{"formula": "triclinic Al2GaInSc8N12", "sg": "P-1", "xc": "PBE", "unit-cell parameter a [Å]": 6.317, "length of lattice vector b [Å]": 6.318, "unit-cell parameter c [Å]": 8.245, "crystallographic density Dx [g/cm^3]": 4.828, "mean NN distance [Å]": 2.185, "minimum first-shell distance around Ga [Å]": 2.188}
{"formula": "tetragonal TiZrPb2O6", "sg": "P4mm", "xc": "GW (G0W0 from PBE)", "theoretical direct gap Eg,dir [eV]": 3.567}
{"formula": "HfWN2", "sg": "P-6m2", "case": "+3% biaxial strain in the (0001) plane", "xc": "LAK", "electronic density of states near the Fermi level (within about 0.2 eV) [states/eV per atom]": 0.300, "average electron speed at the Fermi level [10⁵ m/s]": 3.069}
{"formula": "trigonal Ge2As2Te5", "sg": "P-3m1", "case": "uniaxial strain ∥ [11-20]: +3%, transverse dimensions constant", "xc": "PBE0@PBE", "remark": "doubtful: the step to a band edge, which was taken from another method's bands, may not hold here", "theoretical direct gap Eg,dir [eV]": 1.116}